Calculated properties

- face-centered cubic gold, +1.6% equibiaxial strain in (001), other strain components zero: DFT (PBEsol) mean distance to the nearest neighbour 2.908 Å, shortest distance from Au to its first shell of neighbours 2.908 Å, longest distance from Au to its first shell of neighbours 2.931 Å
- ordered In0.75Al0.25Sb (space group Pmm2), +1.5% equibiaxial strain in (100), other strain components zero: DFT (PBEsol) mean distance to the nearest neighbour 2.765 Å, shortest distance from In to its first shell of neighbours 2.822 Å, longest distance from In to its first shell of neighbours 2.852 Å
- Ag2PbPBr (space group Cmmm), at the lattice parameters of K2PbPBr: DFT (r2SCAN) mean distance to the nearest neighbour 2.675 Å, mean distance from the Ag site to its 8 nearest neighbours 3.497 Å
- lanthanum telluride La8Te (space group P-62m), strained +3% in shear between [11-20] and [1-100]: DFT (PBEsol) mean distance to the nearest neighbour 3.366 Å, shortest distance from Te to its first shell of neighbours 3.218 Å, longest distance from Te to its first shell of neighbours 3.828 Å
- barium dichloride (space group Pnma), -2.25% equibiaxial strain in (100), other strain components zero: DFT (PBEsol) mean distance to the nearest neighbour 3.028 Å, shortest distance from Cl to its first shell of neighbours 2.965 Å, longest distance from Cl to its first shell of neighbours 3.745 Å
- zinc-blende indium monoarsenide (space group F-43m), [111] axis strained by +2%, remaining dimensions unchanged: DFT (PBEsol) mean distance to the nearest neighbour 2.650 Å, shortest distance from As to its first shell of neighbours 2.650 Å, longest distance from As to its first shell of neighbours 2.667 Å
- BiSbTe3, sheet, strained +1.5% along both in-plane axes: DFT (PBEsol) mean distance to the nearest neighbour 3.035 Å, height between the outermost atoms 7.346 Å, shortest distance from Sb to its first shell of neighbours 2.971 Å, longest distance from Sb to its first shell of neighbours 3.189 Å
- zirconium ruthenium nitride ZrRu2N3 (space group I4/mmm), at the lattice parameters of ZrNb2N3: DFT (PBE) mean distance to the nearest neighbour 2.132 Å, mean distance from the Ru site to its 6 nearest neighbours 2.218 Å
- lanthanum chromium germanide LaCrGe3 (space group P6_3/mmc), [11-20] axis strained by +3%, remaining dimensions unchanged: DFT (PBE) mean distance to the nearest neighbour 2.654 Å, shortest distance from Cr to its first shell of neighbours 2.519 Å, longest distance from Cr to its first shell of neighbours 2.546 Å
- Pb2MgS2Se (space group P3m1), on the lattice of Pb2CdS2Se: DFT (PBEsol) mean distance to the nearest neighbour 2.839 Å, mean distance from the Mg site to its 6 nearest neighbours 2.760 Å
- CsLiH4SO5 (space group Cm), +3% equibiaxial strain in (001), other strain components zero: DFT (PBE) mean distance to the nearest neighbour 1.448 Å, shortest distance from Li to its first shell of neighbours 1.983 Å, longest distance from Li to its first shell of neighbours 2.049 Å
- Mo-Pt-Ni-Cu compound Mo9PtNiCu (space group P4mm), +2.4% equibiaxial strain in (001), other strain components zero: DFT (PBEsol) mean distance to the nearest neighbour 2.750 Å, shortest distance from Cu to its first shell of neighbours 2.754 Å, longest distance from Cu to its first shell of neighbours 2.805 Å
- scandium gallium nitride Sc5Ga2N7 (space group R-3m), +1.5% equibiaxial strain in (0001), other strain components zero: DFT (PBE) mean distance to the nearest neighbour 2.240 Å, shortest distance from N to its first shell of neighbours 2.210 Å, longest distance from N to its first shell of neighbours 2.274 Å
- ordered Sn0.4Ge0.6Te (space group Cm), +2.4% equibiaxial strain in (001), other strain components zero: DFT (PBE) mean distance to the nearest neighbour 2.943 Å, shortest distance from Ge to its first shell of neighbours 2.881 Å, longest distance from Ge to its first shell of neighbours 3.491 Å
- CuCo2Ni (space group P3m1), on the lattice of IrCo2Ni: DFT (PBEsol) mean distance to the nearest neighbour 2.470 Å, mean distance from the Cu site to its 12 nearest neighbours 2.576 Å
- ordered CdTe0.75Se0.25 (space group P-43m), at the lattice parameters of Hg4Te3Se: DFT (PBEsol) mean distance to the nearest neighbour 2.735 Å, mean distance from the Cd site to its 4 nearest neighbours 2.784 Å
- InGa3Al2N6 (space group P3m1), +2.25% biaxial strain in the (0001) plane, other dimensions held: DFT (PBE) mean distance to the nearest neighbour 1.975 Å, shortest distance from Ga to its first shell of neighbours 1.989 Å, longest distance from Ga to its first shell of neighbours 2.017 Å
- orthorhombic platinum monogermanide, +1% equibiaxial strain in (001), other strain components zero: DFT (PBEsol) mean distance to the nearest neighbour 2.494 Å, shortest distance from Ge to its first shell of neighbours 2.494 Å, longest distance from Ge to its first shell of neighbours 2.687 Å
- AlB2-type tantalum diboride, at the lattice parameters of MoB2: DFT (r2SCAN) mean distance to the nearest neighbour 1.966 Å, mean distance from the Ta site to its 12 nearest neighbours 2.410 Å
- tin mercury selenide Sn3HgSe4 (space group R-3m), at the lattice parameters of Pb3HgSe4: DFT (r2SCAN) mean distance to the nearest neighbour 3.020 Å, mean distance from the Sn site to its 6 nearest neighbours 3.046 Å
- silicon(IV) oxide (space group P6_222), +2.4% equibiaxial strain in (10-10), other strain components zero: DFT (PBEsol) mean distance to the nearest neighbour 1.643 Å, shortest distance from Si to its first shell of neighbours 1.642 Å, longest distance from Si to its first shell of neighbours 1.647 Å
- ZrNbO4 (space group P4/mmm), +2.4% uniaxial strain along [001], other dimensions held: DFT (PBE) mean distance to the nearest neighbour 2.198 Å, shortest distance from O to its first shell of neighbours 2.193 Å, longest distance from O to its first shell of neighbours 2.625 Å
- HfZrO4 (space group P-4m2), +2.4% shear strain between [001] and [110]: DFT (PBEsol) mean distance to the nearest neighbour 2.064 Å, shortest distance from Hf to its first shell of neighbours 2.058 Å, longest distance from Hf to its first shell of neighbours 2.065 Å
- silver lanthanum double tungstate (space group C2/m), -3% equibiaxial strain in (001), other strain components zero: DFT (PBEsol) mean distance to the nearest neighbour 1.910 Å, shortest distance from O to its first shell of neighbours 1.774 Å, longest distance from O to its first shell of neighbours 2.096 Å